First-principles data

Calculations on α2-Ti$_{3}$Al(0001) deposited on trigonal magnesium bromide (0001) with r2SCAN+rVV10 (remark: this method failed a lab check: work of separation) yield a work of separation of 0.240 J/m².
With r2SCAN+rVV10, we obtain for tetragonal mercuric iodide (001) deposited on orthorhombic GeAsSe(001) a work of separation of 0.183 J/m², a shortest distance across of 3.73 Å and an interface dipole of 0.0751 eV.
With r2SCAN+rVV10, we obtain for W(110) on ZrO2(101) (tetragonal zirconia structure) (remark: this method failed a lab check: a work of adhesion's change between two substrates) a work of separation of 1.79 J/m², a work of adhesion (at most twice the metal's surface energy) of 1.79 J/m² and a contact angle of 123 degrees.
Calculations on Fm-3m LuS(100) on P-6m2 MoP(0001) with r2SCAN+rVV10 yield a work of separation of 3.16 J/m², a shortest distance across of 2.61 Å and a contact potential of -3.39 eV.
Calculations on rhombohedral nickel subsulfide (01-12) deposited on monoclinic HgCdO$_{2}$(11-1) with r2SCAN+rVV10 (remark: this method failed a lab check: work of separation) yield a work of separation of 0.863 J/m².
Calculations on fcc gold(100) deposited on cubic zinc gallate (100) with r2SCAN+rVV10 (remark: this method failed a lab check: work of separation) yield a work of separation of 1.14 J/m².
With r2SCAN+rVV10, we obtain for cubic rubidium calcium fluoride (100) deposited on cubic potassium chloride (100) a work of separation of 0.685 J/m², a shortest distance across of 2.72 Å and an interface dipole of -1.07 eV.
Calculations on Fm-3m CdF2(110) on Fd-3m La2Zr2O7(110) with r2SCAN+rVV10 yield a work of separation of 1.36 J/m², a shortest distance across of 2.14 Å and an interface dipole of -0.187 eV.
With r2SCAN+rVV10, we obtain for cubic lithium chloride (100) deposited on cubic magnesium germanide (110), coincidence cell 2 a work of separation of 0.393 J/m², a shortest distance across of 2.51 Å and an interface dipole of -0.537 eV.
With r2SCAN+rVV10, we obtain for bcc niobium(100) deposited on fluorite calcium fluoride (111), coincidence cell 3 (remark: this method failed a lab check: work of separation) a work of separation of 0.913 J/m².
Calculations on alumina(01−12) (corundum type) with a tantalum(110) overlayer with r2SCAN+rVV10 (remark: this method failed a lab check: a work of adhesion's change between two substrates) yield a work of separation of 2.04 J/m², a work of adhesion (at most twice the metal's surface energy) of 2.04 J/m² and a contact angle of 107 degrees.
With r2SCAN+rVV10, we obtain for hexagonal cobalt(10-10) deposited on monoclinic Ni$_{3}$Sn$_{4}$(001) a work of separation of 2.84 J/m², a shortest distance across of 2.31 Å and a contact potential of 0.417 eV.
With r2SCAN+rVV10, we obtain for Pm-3m NiAl(111) on P-31m SrSb2O6(10-11) (remark: this method failed a lab check: work of separation) a work of separation of 2.34 J/m².
Calculations on Pnma Cr3C(011) on F-43m ZnS(110) with r2SCAN+rVV10 (remark: this method failed a lab check: work of separation) yield a work of separation of 2.50 J/m².
With r2SCAN+rVV10, we obtain for orthorhombic bismuth trifluoride (101) deposited on cubic germanium(111) a work of separation of 0.839 J/m², a shortest distance across of 1.90 Å and an interface dipole of -0.303 eV.
Calculations on rhombohedral barium hexafluorosilicate (10-10) deposited on cubic lutetium oxide (100) with r2SCAN+rVV10 yield a work of separation of 1.20 J/m², a shortest distance across of 2.22 Å and an interface dipole of -1.29 eV.